Computed values

Within r2SCAN, a (100) thin film of SrCdGeTe4 (about 13 Å thick (on the ordered crystal's own axes)) is found to have an electron affinity (EA) of 4.83 eV.

Within PBEsol, the wurtzite BN (10-10) surface (6.6 Å film) is found to have an electron affinity (EA) of 1.33 eV. In the lab, BN (cubic, F-43m) shows an electron affinity of -0.3 eV.

The (10-10) surface of wurtzite InAs [P63mc] (7.4 Å film) was studied in RPBE, where its electron affinity (EA) equals 3.72 eV. As measured, InAs (F-43m) has an electron affinity of 4.9 eV (300 K).

The (001) surface of rock-salt PbSe [Fm-3m] (9.1 Å film) was studied in PBE, where its electron affinity (EA) equals 3.51 eV. As measured, PbSe (Fm-3m) has an electron affinity of 4.2 eV.

the tetragonal Pb2SSe (100) surface [P4/nmm, no. 129] (8.6 Å film) was studied in WC, where its electron affinity (EA) equals 3.33 eV.

Within HSE06@PBE, the (001) surface of InI [Cmcm] (4.7 Å film) is found to have an electron affinity (EA) of 3.15 eV.

Within r2SCAN, the (0001) surface of hexagonal Gd2O3 [P-3m1] (17.3 Å film) is found to have an electron affinity (EA) of 1.76 eV. Experimentally, Gd2O3 (Ia-3) has an electron affinity of 2.5 eV.

Within PBEsol, the trigonal Ga2AlSb3 (11-20) surface [P3m1, no. 156] (4.4 Å film) is found to have an electron affinity (EA) of 3.68 eV.

The (11-20) surface of LiGaSe2 [R3m] (8.1 Å film) was studied in PBE, where its electron affinity (EA) equals 4.40 eV.

Within PBE+D3, the chalcopyrite CuGaSe2 (110) surface (6.0 Å film) is found to have an electron affinity (EA) of 4.48 eV. Experiment gives CuGaSe2 (I-42d) an electron affinity of 4 eV.

Within HSE06, the orthorhombic Pb2SnSe2Te (100) surface [Imm2, no. 44] (8.7 Å film) is found to have an electron affinity (EA) of 3.66 eV.

Within WC, the CdSb-type ZnSb (010) surface (7.7 Å film) is found to have an electron affinity (EA) of 3.91 eV.

The (110) surface of SnSeS [Imma] (10.6 Å film) was studied in revPBE+D3(BJ), where its electron affinity (EA) equals 5.02 eV.

Within PBE, the tetragonal YPbPS (110) surface [P4/mmm, no. 123] (5.8 Å film) is found to have an electron affinity (EA) of 2.88 eV.

the zinc-blende SnC (110) surface (7.1 Å film, hydrogen-capped) was studied in HSE06@PBE, where its electron affinity (EA) equals 2.11 eV.

Within PBE+D3(BJ), a 2D sheet of monoclinic Sb6SSe2Te6 [Cm, no. 8] (1 layer) (remark: doubtful) is found to have an electron affinity (EA) of 4.02 eV.